With r2SCAN+U, we obtain for LiNbO3-type MnTiO3 a density of 4.65 g/cm³ and an energy above competing phases of 37 meV/atom. Measurements on it find a density of 4.68 g/cm³ (LiNbO3 structure (MnTiO3-II)).